Simulation summary

Formula; Space group; Theory; Remark; E_mix (ref. ScN and ScP, both Fm-3m) [meV atom⁻¹]
NP3Sc4; Pm-3m; DFT (PBEsol); doubtful: the cell and its end members may not have kept one structure; 268.3
NPSc2; P4/mmm; HISS; doubtful: the cell and its end members may not have kept one structure; 476.9